r²SCAN molecular dynamics run on initially bare monoclinic HfO2(-111), then modified (O replaced by 2 F: 5.3 per nm²), recoil ejection of HfF from the surface, kick along the outward normal to the group HfF as a whole, which has 3 Hf-O and 4 Hf-F bonds to the surface and whose Hf lies 1.86 Å below the highest atom, 1.31 nm² cell at 0 K (remark: not checked against measurements; may be off, as the trajectory didn't conserve energy well) finished: kinetic energy left in the outward centre-of-mass motion of HfF3O once free of the surface, estimated for a recoil of 20.54 eV = 1.65 eV